r2SCAN-L gives Ga4N2PAs [Cm] (remark: doubtful: it includes the strain energy of another functional's geometry) a ΔHf of -0.21 eV atom⁻¹.

r2SCAN+SOC gives trigonal AlIn₅N₄P₂ [P3m1] a ΔHf of -0.16 eV atom⁻¹.

SOGGA gives trigonal OSn₂Ti₆ [P3̄m1] (remark: doubtful: it includes the strain energy of another functional's geometry) a ΔHf of -0.98 eV atom⁻¹.

r2SCAN meta-GGA gives orthorhombic NSiZr₃ [Cmcm] a ΔHf of -1.31 eV atom⁻¹.

HSE06 hybrid DFT gives orthorhombic InPd₂RhSn₂Y₃ [Amm2] (remark: doubtful: it includes the strain energy of another functional's geometry) a ΔHf of -1.08 eV atom⁻¹.

GGA-PBEsol predicts that Ti2NAs [R3m] has a ΔHf of -1.41 eV atom⁻¹.

r2SCAN meta-GGA gives cubic Au₁₂CuZn₃ [Im3̄m] a ΔHf of -0.10 eV atom⁻¹.

N12 predicts that Mg5Pt3 [I4/mcm] (remark: doubtful: it includes the strain energy of another functional's geometry) has a ΔHf of -0.58 eV atom⁻¹.